DFT results

Crystal & Symmetry & Method & Result \\
\hline
Mg4GaGe3 & Pmm2 & r²SCAN & nearest neighbours (Ga–Ge) 2.54 Å; nearest neighbours (Ge–Ge) 2.58 Å; nearest neighbours (Mg–Ga) 2.71 Å; nearest neighbours (Mg–Ge) 2.71 Å \\
Fe2GaAl & Pmmm & r²SCAN & nearest neighbours (Fe–Fe) 2.60 Å; nearest neighbours (Fe–Ga) 2.60 Å; nearest neighbours (Al–Al) 2.61 Å; nearest neighbours (Fe–Al) 2.61 Å; nearest neighbours (Ga–Al) 2.61 Å; nearest neighbours (Ga–Ga) 2.61 Å \\
MnScF7 & P2_1 & r²SCAN+U & nearest neighbours (Mn–F) 1.74 Å; nearest neighbours (Sc–F) 2.01 Å \\
PrPt & Pnma & r²SCAN & nearest neighbours (Pt–Pt) 2.96 Å; nearest neighbours (Pr–Pt) 2.98 Å \\
RhI3 & C2/m & r²SCAN+rVV10 & nearest neighbours (Rh–I) 2.67 Å \\
K3PmY2Se6 & C2/m & r²SCAN+rVV10 & nearest neighbours (Y–Se) 2.88 Å; nearest neighbours (Pm–Se) 2.94 Å; nearest neighbours (K–Se) 3.25 Å \\
La6InSn2 & P-62m & r²SCAN & nearest neighbours (La–In) 3.27 Å; nearest neighbours (La–Sn) 3.30 Å \\
Ba2PdAsH & P2_1/m & r²SCAN+rVV10 & nearest neighbours (Pd–H) 1.72 Å; nearest neighbours (Ba–H) 2.69 Å; nearest neighbours (Pd–As) 2.70 Å \\
BaLa4Cu5O12 & P4/m & r²SCAN+U & nearest neighbours (Cu–O) 1.90 Å; nearest neighbours (La–O) 2.43 Å; nearest neighbours (Ba–O) 2.94 Å \\
Y3Ni6Si2 & Im-3m & r²SCAN & nearest neighbours (Ni–Si) 2.39 Å; nearest neighbours (Y–Ni) 2.81 Å \\
MnNpSn2S5 & Cmc2_1 & r²SCAN+rVV10 & nearest neighbours (Mn–S) 2.35 Å; nearest neighbours (Sn–S) 2.63 Å; nearest neighbours (Np–S) 2.68 Å \\
Ba2AgO4 & I4/mmm & r²SCAN & nearest neighbours (Ag–O) 2.05 Å; nearest neighbours (Ba–O) 2.63 Å \\